optB88-vdW predicts that indium monoxide (InO) (I4/mmm) has a cell volume per atom of 19.2 Å^3/atom.